Formula & Functional & Remark & Log10 of the rate constant in cm³ molecule⁻¹ s⁻¹ (100 °C, high-pressure limit) & Log10 of the rate constant in cm³ molecule⁻¹ s⁻¹ (200 °C, high-pressure limit) & Log10 of the rate constant in cm³ molecule⁻¹ s⁻¹ (300 °C, high-pressure limit) & Log10 of the rate constant in cm³ molecule⁻¹ s⁻¹ (400 °C, high-pressure limit) \\
\hline
the gas-phase protolysis MoO2Cl2 + PH3 → MoO2(PH2)Cl + HCl & transition-state theory with Eckart tunneling on PBE0-D3(BJ)//ωB97X-D3(BJ) & the same calculation in ωB97M-V missed its lab check on rates & -27.8 & -24.7 & -22.6 & -21.1 \\
gas-phase conversion of MoOCl3I to MoOCl2I2 via protonolysis by HI with release of HCl & transition-state theory with Eckart tunneling on ωB97M-V//ωB97X-D3(BJ) & this method missed its lab check on rates & -21.9 & -20.3 & -19.1 & -18.3 \\